crystal & system & theory & remark & binding energy of F relative to interstitial F at 6.3 Å into the amorphous InGaZnO4, positive for bound, E_F at the a-InGaZnO4 CBM [eV] \\
\hline
missing O atom with F added, near the boundary of amorphous Al2O3 on amorphous InGaZnO4 & 0.2 Å into the a-InGaZnO4 from interface 1 & r²SCAN & one site in one model; a lower structure may be missing; includes a wider rearrangement of the stack; not checked against measurements & 1.65 \\